DFT results

Crystal; Functional; Energy relative to the initial configuration [eV]
Si: the Si(001) surface with 1 Sb, 1 Si and 3 H added, structure 8dfb3f; PBEsol; -1.71